DFT results

At the r²SCAN-L level, the yttrium zirconium arsenide Y$_2$ZrAs$_3$ (I4/mmm) (remark: doubtful: it includes the strain energy of another functional's geometry) shows a formation energy of -1.52 eV per atom.
According to HSE06, SrCaSiGeN2 (Pm) (remark: doubtful: it includes the strain energy of another functional's geometry) has a formation energy of -0.62 eV per atom.